Calculated properties

LiTaCoGa (F-43m) | MACE-MPA-0 (machine-learned potential) | shear modulus (Hill average) 93.42 GPa | Young's modulus (Hill average) 238.1 GPa | elastic constant C11 263.8 GPa | elastic constant C12 132.1 GPa | elastic constant C44 118.1 GPa | Poisson's ratio (Hill average) 0.275
PbInGaO4 (Imma) | MACE-MPA-0+D3(BJ) (machine-learned potential) | shear modulus (Hill average) 29.75 GPa | Young's modulus (Hill average) 81.86 GPa | highest zone-centre vibration of the computed cell 584.7 cm⁻¹ | Poisson's ratio (Hill average) 0.376 | longitudinal speed of sound in a polycrystal 4.392 km/s | transverse speed of sound in a polycrystal 1.960 km/s
BeZn2SeTe2 (P3m1) | PET-OMAD-S (machine-learned potential) | shear modulus (Hill average) 28.63 GPa | Young's modulus (Hill average) 73.26 GPa | elastic constant C11 97.19 GPa | elastic constant C12 34.53 GPa | elastic constant C13 30.23 GPa | elastic constant C33 113.9 GPa
La2YSb3O8I2 (I4mm) | SevenNet-l3i5 (machine-learned potential) | shear modulus (Hill average) 26.81 GPa | Young's modulus (Hill average) 69.09 GPa | highest zone-centre vibration of the computed cell 512.9 cm⁻¹ | energy of mixing from LaY2O4I and LaSb2O4I in the P4/mmm structure -25.45 meV/atom | Poisson's ratio (Hill average) 0.288 | longitudinal speed of sound in a polycrystal 3.869 km/s